Calculated properties

Within r2SCAN+rVV10, the polar orthorhombic ZrO$_{2}$ (Pca2_1) (001) surface (polar axis c, with water at a chemical potential of -1.5 eV from a free molecule's energy at 0 K, lowest termination found, mean of both sides, with H⁺ taken off on the polarization's positive face and H⁺ added on its negative one) (remark: this method missed its lab check) is found to have a surface energy of 1.61 J/m².